Simulation summary

With HSE06 hybrid DFT, we obtain for the (001) facet of vanadium(III) oxyfluoride in No. 92 (thickness t = 6.1 Å) a computed band gap of 2.2 eV.
With rVV10, we obtain for Co2S25 in No. 1 (dopants far apart) a minimum Co–Co separation of 4.113 Å.
Calculations on HfTaSi in No. 46 with r2SCAN meta-GGA yield a cell volume per atom of 17 Å³ per atom.
With WC, we obtain for Ti4BN2 in No. 63 an electronic density of states near the Fermi level (within about 0.4 eV) of 0.490 states/eV per atom.
With HSE06 hybrid DFT, we obtain for the point defect B_In in zinc-blende indium monoarsenide in No. 216 (12.5% B-doped) a computed E_LUMO − E_HOMO of 0.195 eV.
Calculations on the (001) facet of TiMoSi in No. 62 (thickness t = 16.1 Å) with vdW-DF2 (remark: doubtful: it includes the strain energy of another functional's geometry) yield a specific surface energy of 2.0 J m⁻².
Calculations on the (100) facet of dichromium boride in No. 140 (thickness t = 5.1 Å) with PBEsol+SOC (remark: doubtful) yield a magnitude of the largest atomic orbital magnetic moment of 0.019 Bohr magnetons.
Calculations on the point defect Sn_In (site 6 of 7) in In7GaAs6Sb2 in No. 6 (substituted fraction x = 1/14) with r²SCAN+rVV10+SOC (remark: doubtful: it includes the strain energy of another functional's geometry) yield an energy of substitution of 1.0 eV.